Simulation summary

the product complex for the gas-phase protonolysis reaction TiHCl3 + H2 → TiH2Cl2 + HCl (spin multiplicity 1) was studied in ωB97X-D3(BJ), where its r(H–Cl) for the bond made in the reaction equals 1.29 Å and its MBO of the H–Cl bond that forms in the reaction equals 0.94. Within optB88-vdW on rev-vdW-DF2 geometries, an ordered monolayer of the phosphonic acid C11H26NO3P (R-PO(OH)2 → RPO3H* + ½ H2, R = 11-aminoundecyl) on bare (111)-oriented silver surface (3.97 molecules per square nanometre, with 2 in the computational cell) (remark: not checked against measurements; noisy by about 0.05 eV) is found to have a work function of the unfunctionalized surface of 4.81 eV. Within HSE06, oxygen in an interstitial position next to substitutional sulfur (O(i)–S(Si)) in Si (elemental silicon) (lowest-energy configuration for each charge state) is found to have a (2+/+) level relative to the valence band maximum of 0.47 eV, a shift per unit pressure of the (+2/+1) defect level measured from the valence band edge, E_T − E_V of 14 meV/GPa and a pressure coefficient of E_C − ε(+2/+1) of -32 meV/GPa. Within rev-vdW-DF2//r2SCAN+rVV10, WCl5 adsorbed on hydroxylated bixbyite In2O3(111), with 3.4 bridging OH per nm² (coverage 0.56 per nm², intact) (remark: not checked against measurements; the gap nearly closes, so it's sensitive to the cell and method; a bond of the surface opens) is found to have an E_ads (negative for stable adsorption) of -3.19 eV. the dissociation of adsorbed HCOOH into adsorbed CHOH and O on Ru(0001) with 1.3 preadsorbed Cp ligands per nm² (simulation cell of 1.59 nm² in the surface plane) was studied in RPBE//rev-vdW-DF2 (remark: not checked against measurements; an adsorbed state may be short-lived), where its reaction energy at infinite separation of the adsorbed species equals -0.14 eV. An ordered monolayer of the sulfonic acid C18H38O3S (R-SO3H → RSO3* + H*, R = octadecyl, H* on a surface anion) on bare AlN(10-10) (2.59 molecules per nm², 2 per cell) was studied in rev-vdW-DF2 (remark: not checked against measurements), where its monolayer formation energy per molecule from the uncoated substrate and the vapor (negative values favorable) equals -6.27 eV and its reaction energy per unit area relative to the uncoated surface and gas-phase molecules (negative = favorable) equals -16.3 eV/nm². An O atom (neighbours Ga at 1.84 Å (which has 4 O), Zn at 1.94 Å (4 O), Zn at 2.20 Å (5 O), Zn at 2.40 Å (5 O); 3.26 Å from the defect) at an O vacancy (charge +2; the missing O was bonded to 2 In and 2 Zn; nearest metals Zn at 2.4 Å, In at 2.6 Å, Zn at 2.6 Å, In at 2.7 Å and In at 3.3 Å) in amorphous In-Ga-Zn oxide (In:Ga:Zn = 5:1:3) was studied in r²SCAN (remark: not checked against measurements; a learned potential made the glass; includes a lasting rearrangement of the glass; without the cell's charged background, about 0.2 eV higher per unit of positive charge; with the core hole its sign may differ), where its ΔE_B(O 1s, initial state) with respect to the pristine-film O average equals -0.15 eV and its ΔE_B(O 1s, initial state) with respect to the same site in the defect-free cell equals 0.38 eV. Silicon in an interstitial position (Si(i)) in rhombohedral lanthanum aluminum oxide in R-3c, no. 167 was studied in HSE06 (remark: r2SCAN misplaces the host's 4f levels; a lower state may be missing; a charge may not be stable; the host's gap may be too narrow; this method missed its lab check), where its (2+/+) level relative to the valence band maximum equals 4.33 eV, its (2+/+) level's depth below the conduction band minimum equals 1.15 eV, its (+/0) level relative to the valence band maximum equals 4.40 eV and its (+/0) level's depth below the conduction band minimum equals 1.08 eV.